Simulation summary

formula & symmetry & case & functional & result & expt. \\
\hline
PtGe$_{3}$Se$_{3}$Te & P4/mmm & - & PET-MAD-S 1.6 (machine-learned potential) & volume per atom 21.6 Å³ per atom & - \\
Mg$_{4}$Zn$_{3}$O$_{7}$ & R-3m & uniaxial [0001] strain of +0.75% & GGA-PBEsol & volume per atom 9.6 Å³ per atom & - \\
Li$_{3}$Ga & Fm-3m & uniaxial [111] strain of +1% & rev-vdW-DF2 & DOS near E$_{F}$ (about ±0.2 eV) 0.402 states/eV per atom; avg. Fermi velocity v$_{F}$ 8.027 10⁵ m/s & - \\
W$_{2}$MoSi$_{6}$ & C222 & - & HSE06 & calculated E$_{gap}$ 0.33 eV & - \\
ordered AlP$_{0.5}$As$_{0.5}$ & R3m & ε$_{biax}$ = +0.75% in the (11-20) plane & GGA-PBEsol & volume per atom 21.9 Å³ per atom & - \\
Cu$_{3}$TaTe$_{3}$Se & R3m & ε$_{biax}$ = -2.4% in the (10-10) plane & GGA-PBEsol & unit cell dimension c 9.954 Å; mass per unit volume 7.336 g cm⁻³; ⟨d$_{NN}$⟩ 2.473 Å; maximum first-shell Cu–neighbour separation r$_{max}$ 2.943 Å & - \\
Y$_{11}$Ni$_{4}$In$_{9}$ & Cmmm & - & GGA-PBE & max. atomic spin moment m$_{s}$ 0.000 μ_B & - \\
SnSi$_{2}$Ge$_{3}$ & P3m1 & +1% [0001] uniaxial strain, lateral dimensions fixed & LDA & lowest Γ-point phonon frequency excluding acoustic modes (imaginary reported as negative) 50.39 1/cm & - \\
ordered Cd$_{0.75}$Zn$_{0.25}$Te & Pm & - & PET-MAD-S 1.6 (machine-learned potential) & E$_{form}$ -0.57 eV/atom & - \\
rhombohedral LaAlO$_{3}$ & R-3c & ε$_{biax}$ = +3% in the (11-20) plane, all other strains zero & HSE06@PBE & calculated smallest direct gap 5.524 eV & unstrained LaAlO3 (perovskite, R-3c): band gap = 5.6 eV \\
kalsilite (KAlSiO4) & P63 & +2% biaxial strain in the (0001) plane, other dimensions held & GGA-PBEsol & calculated smallest direct gap 4.434 eV & - \\
ordered Hf$_{0.5}$Zr$_{0.5}$SSe & - & 2D sheet, -1.5% in-plane biaxial strain & GGA-PBEsol & calculated smallest direct gap 0.490 eV & - \\